r2SCAN on HSE06 geometries gives Pd replacing In in bixbyite indium oxide (Ia-3) (charge 0, spin 1/2, on the In site with 6 O at a mean 2.18 Å, about Ci symmetry, nucleus: In with 6 O at 2.14 to 2.24 Å, 3.35 Å from the atom with the most spin, mean of 2 alike, the lower in axial coupling's size of 2 such) (remark: rough, as it's sensitive to the k-mesh; the isotropic part lacks core polarization) an A<sub>iso</sub>(¹¹⁵In) of -38.4 MHz and an axial component of the ¹¹⁵In hyperfine tensor, (A∥ − a<sub>iso</sub>)/2 of 0.91 MHz.